Computed values

[Vashishta (force field)] 3C-carborundum, -1% uniaxial strain parallel to [110]: strain energy E_s = 1.098 meV per atom, uniaxial stress σ (positive in tension) = -3.407 GPa
[PBEsol] TaW2Nb (F-43m), on the lattice of TaW2Mo: average distance from each atom to its closest neighbor = 2.748 angstrom, average of the 8 shortest interatomic distances from the Nb site = 2.748 angstrom
[PBE] Ti2AgAl (I4/mmm) (remark: doubtful: it includes the strain energy of another functional's geometry): formation energy = -0.17 eV per atom
[PBEsol] rock-salt ScSb (Fm-3m): bulk elastic modulus = 72 GPa; vs measured: bulk modulus 58 GPa